Computed values

SiGe (Pmma) (at 6 GPa) was studied in GFN1-xTB (tight binding), where its softest optical mode frequency at q = 0 (negative if unstable) equals 23.04 cm^-1.

BaNb2Bi2O11 (R-3m) was studied in PET-OMat-S+D3(BJ) (machine-learned potential), where its softest optical mode frequency at q = 0 (negative if unstable) equals -121.8 cm^-1.

K2Te (Fm-3m) was studied in PET-MAD-S 1.6+D3(BJ) (machine-learned potential), where its softest optical mode frequency at q = 0 (negative if unstable) equals 112.7 cm^-1.

Within SevenNet-0 (machine-learned potential), ZnLaYO4 (I4mm) is found to have a softest optical mode frequency at q = 0 (negative if unstable) of -135.6 cm^-1.

Sc2GaN3 (Immm) (on the lattice of Sc2AlN3) was studied in PET-OMat-S (machine-learned potential), where its softest optical mode frequency at q = 0 (negative if unstable) equals 105.7 cm^-1.

MgZnNF (P-6m2) (-1% biaxial strain in the (0001) plane) was studied in SevenNet-0 (machine-learned potential), where its softest optical mode frequency at q = 0 (negative if unstable) equals -87.13 cm^-1.

AgCuCl2 (P3m1) (at 6 GPa) was studied in PBEsol+D3(BJ) (remark: doubtful: it relaxed to a cell whose proportions differ from the given one's by over 8%), where its softest optical mode frequency at q = 0 (negative if unstable) equals -43.97 cm^-1.

Within PET-OMat-S (machine-learned potential), HfTi6C7 (R-3m) is found to have a softest optical mode frequency at q = 0 (negative if unstable) of 84.47 cm^-1.

CrMnTe2 (Pmma) (started as Pmma) was studied in MACE-MPA-0 (machine-learned potential) (remark: doubtful: it relaxed to a cell whose proportions differ from the given one's by over 8%), where its softest optical mode frequency at q = 0 (negative if unstable) equals 51.58 cm^-1.

Within PET-OMat-S (machine-learned potential), rock-salt niobium carbide (-2.4% biaxial strain in the (001) plane, other dimensions held) is found to have a softest optical mode frequency at q = 0 (negative if unstable) of 483.8 cm^-1.

SnSi3 (Fmm2) (+3% uniaxial strain along [001], other dimensions held) was studied in LDA, where its softest optical mode frequency at q = 0 (negative if unstable) equals 104.9 cm^-1.

Within PBE, GaAlAsSb (P3m1) is found to have a softest optical mode frequency at q = 0 (negative if unstable) of 50.50 cm^-1.

Ca4SbBiO (I4mm) was studied in MACE-MPA-0 (machine-learned potential), where its softest optical mode frequency at q = 0 (negative if unstable) equals 65.87 cm^-1.

Within PET-OMAD-S (machine-learned potential), Hf5Zr2C7 (I4/mmm) is found to have a softest optical mode frequency at q = 0 (negative if unstable) of 62.69 cm^-1.

Within PET-OMat-S (machine-learned potential), HfNbCN (P3m1) is found to have a softest optical mode frequency at q = 0 (negative if unstable) of 143.8 cm^-1.

Within PET-OMat-S (machine-learned potential), Hf2Au (I4/mmm) is found to have a softest optical mode frequency at q = 0 (negative if unstable) of 71.02 cm^-1.